- wurtzite AlN (P63mc), C on N's site next to Li on Al's site, charge 0, spin 1/2, about Cs symmetry, nucleus: Al with 4 N at 1.86 to 2.04 Å, 3.21 Å from the atom with the most spin, mean of 2 alike: PBEsol on HSE06 geometries (remark: this charge is never the stable one) quadrupole coupling eQVzz/h of ²⁷Al 7.63 MHz, net spin on the atom (in its Voronoi cell) 0.017 electrons